Computed values

| Crystal | System | Theory | O Bader charge q (ground state) [e] | Shift in the QTAIM atomic charge of O from its value in the defect-free crystal [e] |
|---|---|---|---|---|
| α-quartz O$_2$Si | carbon in an interstitial position, charge 0, atom: O with 1 C at 1.24 Å, part of the defect | r²SCAN | -1.09 | 0.53 |